Calculated properties

Calculations on a surface Mo atom (bonded to 10 Mo, and to C of the adsorbate; level with the adsorbate-free surface's top heavy atom; one of 2 alike) beside intact adsorbed benzotriazole on pristine Mo(110) (areal coverage of 0.89 per square nanometer) with r2SCAN+rVV10 yield a length of the shortest molybdenum–molybdenum bond of 2.62 Å, a maximum bond distance r$_{max}$(Mo–Mo) of 3.17 Å and a molybdenum–carbon bond distance to the adsorbate of 2.40 Å.